Simulation summary

## α-cristobalite SiO2(101) surface with 4.9 single silanol groups/nm², reaction O-Ta(NMe2)4* + N2H4 → O-Ta(NMe2)3(NHNH2)* + HNMe2 (co-reactant's ligand exchange; following O-H* + Ta(NMe2)5 → O-Ta(NMe2)4* + HNMe2; the grafted Ta is bonded to one O of the surface), 1.63 nm² supercell
HSE06-D3(BJ)//r²SCAN+rVV10 results
remark: not checked against measurements
adsorption energy before reaction (negative if bound): -0.64 eV
reaction energy (from the separated reactants to the separated products): -0.25 eV
reaction energy (from the separated reactants to the separated products, at the best site found): -0.53 eV
reaction energy (from the separated reactants to the adsorbed products, before desorption): -1.17 eV
desorption energy of the gaseous product: 0.92 eV